First-principles data

In the lab, Ag1 Ga1 Te2 (I-42d) shows a formation enthalpy of -140.2 kJ/mol, or -0.3633 eV/atom. With TM, we obtain for Ag1 Ga1 Te2 (I4̄2d, #122) a formation energy of -0.18 eV per atom.
Calculations on Nb3SeS (Cmcm) with rev-vdW-DF2 yield a formation energy of -0.74 eV per atom.
Calculations on As1 Bi1 Sb2 Sc4 (P2/m, #10) with PET-MAD-S 1.6 (machine-learned potential) yield a formation energy of -1.15 eV per atom.
Calculations on C5 Nb1 Zr4 (I4/m, #87) with r²SCAN yield a formation energy of -1.01 eV per atom.
Calculations on Cu1 V7 (Im3̄m, #229) with HSE06 yield a formation energy of 0.08 eV per atom.
Calculations on Cs2HgSe2 (C2/m) with optPBE-vdW yield a formation energy of -0.91 eV per atom.
With LDA, we obtain for Sc4FeCo3 (P4/mmm) (remark: doubtful: it includes the strain energy of another functional's geometry) a formation energy of -0.34 eV per atom.
With PBEsol, we obtain for O1 Zr2 (P3̄m1, #164) a formation energy of -1.87 eV per atom.
With HSE06, we obtain for CoPtNi2Si5 (Imm2) (remark: doubtful: it includes the strain energy of another functional's geometry) a formation energy of -0.33 eV per atom.
Calculations on Al2 Ga2 N1 P3 (P3m1, #156) with LAK yield a formation energy of -0.55 eV per atom.
With SevenNet-0 (machine-learned potential), we obtain for C2 Fe4 Se1 Sn1 (P6̄m2, #187) a formation energy of 0.07 eV per atom.
With PBEsol, we obtain for Gd2 Mo1 O2 (I4/mmm, #139) a formation energy of -1.59 eV per atom.
Calculations on Ni3 Sb2 (Ibam, #72) with r²SCAN yield a formation energy of -0.12 eV per atom.
Calculations on F8 Nb1 Tl1 (Amm2, #38) with HSE06 yield a formation energy of -2.64 eV per atom.
With PBEsol, we obtain for O8 V1 W3 (Pmmn, #59) a formation energy of -2.14 eV per atom.
Calculations on Na2 S1 Se3 Sn1 Zn1 (Cm, #8) with HSE06 yield a formation energy of -0.84 eV per atom.
Calculations on Hf2 S6 Sn1 (P3̄m1, #164) with rev-vdW-DF2 yield a formation energy of -1.32 eV per atom.
With AM05, we obtain for Co4 Ga5 Mn1 (P4/mmm, #123) (remark: doubtful: it includes the strain energy of another functional's geometry) a formation energy of -0.28 eV per atom.
With PET-OMAD-S (machine-learned potential), we obtain for Al6 As3 Ga1 P4 (R3m, #160) a formation energy of -0.49 eV per atom.
Calculations on Hf1 S2 Se2 Zr1 (P2/m, #10) with rev-vdW-DF2 yield a formation energy of -1.54 eV per atom.
With LDA, we obtain for In2 N5 Sc2 Y1 (I4/mmm, #139) (remark: doubtful: it includes the strain energy of another functional's geometry) a formation energy of -1.51 eV per atom.
Calculations on Br6 Ni2 Pb1 (P3̄1m, #162) with SCAN (remark: doubtful: it includes the strain energy of another functional's geometry) yield a formation energy of -0.91 eV per atom.
Calculations on LaCo2Zn2 (I4/mmm) with HSE06 (remark: doubtful: a missing or small moment may come from starting with too little spin, or none) yield a formation energy of 0.21 eV per atom.
Calculations on As1 Ba4 N2 P1 Zn2 (Pm, #6) with MACE-MPA-0+D3(BJ) (machine-learned potential) yield a formation energy of -0.78 eV per atom.